{"compound": "Cs2Te3", "space_group": "Cmc2_1, No. 36", "method": "SCAN", "hole effective mass (harmonic mean over directions) [mₑ]": 1.236}